DFT results

formula & case & theory & remark & stable charge with the Fermi level at the VBM of Si [e] & stable charge with the Fermi level at the CBM of Si [e] \\
\hline
silicon dangling bond back-bonded to three oxygen atoms near the interface of SiO2 with Si(110) & at a depth of 4.3 Å in amorphous SiO2 from interface 2 & HSE06 & one site in one model; shallow levels aren't counted & 1 & 0.00 \\
O vacancy near the interface of HfO2 on SiO2 on Si(110) & in amorphous HfO2, 4.8 Å from the first SiO2/HfO2 interface (interface 2), site coordinated by 3 Hf & HISS & one site in one model; shallow levels aren't counted; a lower structure may be missing & 2 & 1 \\